Computed values

Pd3PtCu4 in P4/mmm (P4/mmm order with 33% unlike pairs) was studied in vdW-DF-cx (remark: doubtful: it includes the strain energy of another functional's geometry), where its configurational energy (Im3̄m ordering taken as zero) equals 4.095 meV/atom.